First-principles data

SnO2 (P42/mnm) with Mo on 6.25% of the Sn sites (1.7×10²¹ cm⁻³) (periodic array of neutral dopants, at the undoped r2SCAN lattice, no spin-orbit coupling) was studied in r2SCAN (remark: not checked against measurements; dopant states pin the Fermi level, so the carrier count is an estimate), where its conduction band velocity normalized to the undoped band's at the level one electron per dopant would reach (corrected for the dopant array's band folding) equals 0.92, its unfolded CB spectral weight at E_F assuming 1 e⁻ per dopant equals 86 %, its proportion of conduction-band wavefunction weight on Mo sites at E_F assuming one electron per dopant equals 4.3 % and its percentage contribution of the replaced atom to the undoped conduction band, at the level it would fill to if each dopant gave one electron equals 3.2 %.